First-principles data

* LaVO3 (space group Pnma), (100) surface, 5.5 Å film: DFT (PBEsol) (remark: not the ground state) electron work function 3.00 eV
* TaCrAlC (space group P6̄m2, no. 187): DFT (PBEsol) DOS near E_F (about ±0.4 eV) 0.625 states/eV per atom, spin polarisation of the electronic states near the Fermi level 5.89 %, largest local magnetic moment (spin contribution) 0.196 μB
* ordered Sn₀.₁₂₅Ge₀.₂₅Si₀.₆₂₅ (space group I4̄2m, no. 121), neutral point defect Si_Ge, 32 atoms per supercell, pure elements as reference: MACE-MPA-0 (machine-learned potential) formation energy E_f -0.02 eV
* CaAg2GeF8 (space group Cmmm), (010) surface, 3.8 Å film: HISS ionization energy 8.45 eV
* CoSeBr (space group C2/m, no. 12): rVV10 average volume per atom 21.2 A^3/atom
* Mg₃Be₃NiO₈ (space group C2/m, no. 12): AK13 mean electronic dielectric constant ε_∞ 3.828, directionally averaged long-wavelength refractive index 1.956
* FeTa₂S₆ (space group C2/m, no. 12), neutral point defect Vac_Ta, 27 atoms per supercell, pure elements as reference: MACE-MPA-0 (machine-learned potential) (remark: doubtful: it includes the strain energy of another functional's geometry) formation energy E_f 5.59 eV
* MgCu₂In (space group P6₃/mmc, no. 194), neutral point defect Vac_Cu, supercell of 32 atoms: HSE06 hybrid DFT DOS near E_F (about ±0.4 eV) 0.275 states/eV per atom